At the r2SCAN level, Ca2 Cr1 O6 Os1 [R-3, no. 148] shows a volume of 11 Å³ per atom.